O-covered Mo(110) (0.50 ML, threefold sites, 2×1), surface Mo atom (bonded to 10 Mo, and to O of the adsorbate; 1.2 Å below the adsorbate-free surface's top heavy atom) beside reacted Si(OEt)4 (split into C6H15O3Si (on Mo and O) and C2H5O (on Mo)), coverage = 0.89/nm2
functional: r2SCAN ΔSCF on r2SCAN+rVV10 geometries
remark: its lab check passed, but had no case like this; other products may be lower
core-level Mo 3d5/2 binding energy (from the Fermi level, calibrated to one measured line): 227.82 eV
core-level Mo 3d5/2 binding-energy shift (relative to the substrate's own line): -0.08 eV
initial-state part of the Mo 3d5/2 shift (relative to the substrate's own line): 0.04 eV
final-state (screening) part of the Mo 3d5/2 shift (relative to the substrate's own line): -0.12 eV